Calculations on the band of the antisymmetric Si-O stretch of O bonded to two Si (one mode per cell) at the reacting site before the step O-SiMe3* + SiH2(NEt2)2 → O-SiH2(NEt2)* + SiMe3(NEt2) (earlier: SiMe3(NMe2) binds at O-H and loses NMe2 as HNMe2) on α-cristobalite SiO<sub>2</sub>(101) surface with 4.9 single silanol groups per nm² (1.6 nm² cell) with r²SCAN+rVV10 (remark: such values missed their lab check in r2SCAN+rVV10) yield a wave number (harmonic) of 1084 cm⁻¹ and a ν̃_harm with H replaced by ²H of 1084 cm⁻¹.